Simulation summary

Calculations on RbAgPuTe3 [Cmcm] with r2SCAN+rVV10 yield a max. atomic-sphere spin moment m$_{s}$ of 4.58 μB and an energy of the lowest competing magnetic order relative to the lowest altermagnetic order of -12 meV per magnetic atom.

With r2SCAN, we obtain for monoclinic VNi$_{3}$Rh [Cm] an average Bader volume of V of 9.1 Å3, an average Bader volume of Ni of 11.2 Å3 and an average Bader volume of Rh of 15.3 Å3.

With r2SCAN, we obtain for Fe3Pd6Cu2 [C2/m] a ρλ along the worst axis of 16.3 ×10⁻¹⁶ Ω m² and a current spin polarization of 73 %.

With r2SCAN, we obtain for tetragonal Pd$_{9}$Al$_{2}$Sb [P4/mmm] a density of states at the Fermi energy including spin-orbit interaction of 0.60 per eV per atom.